Formula, Space group, System, Theory, Perpendicular strain ε⊥ along the (0001) normal [%]
SrMgZn2Ge2, "P-3m1, trigonal", (0001) in-plane biaxial strain of -1.6%, r2SCAN, 1.294
wurtzite AlP, P63mc, -1% biaxial strain in the (0001) plane, r2SCAN, 0.477
In2AlAsSb2, "P3m1, trigonal", (0001) in-plane biaxial strain of -1%, r2SCAN, 0.565
Al5P4Sb, R3m, +0.5% biaxial strain in the (0001) plane, r2SCAN, -0.241
Cd3HgSb4As4, "R3m, rhombohedral", (0001) in-plane biaxial strain of +4.5%, r2SCAN, -2.481
Ni5AuSn6, "R-3, rhombohedral", (0001) in-plane biaxial strain of -0.75%, r2SCAN, 0.678
NaAgLiSb, P63mc, +1% biaxial strain in the (0001) plane, r2SCAN, -0.260
wurtzite AlSb, "P6_3mc, hexagonal", (0001) in-plane biaxial strain of +0.75%, r2SCAN, -0.324
Bi2ScAlO6, "R3, rhombohedral", (0001) in-plane biaxial strain of +0.75%, r2SCAN, -0.282
Mo2SSe2Te, R3m, +2.4% biaxial strain in the (0001) plane, r²SCAN+D3(BJ), -1.420
InGa4P2As3, "R3m, rhombohedral", (0001) in-plane biaxial strain of -2.4%, HSE06, 1.137
HfNbSi2C4, "P3m1, trigonal", (0001) in-plane biaxial strain of -1.5%, r2SCAN, 0.908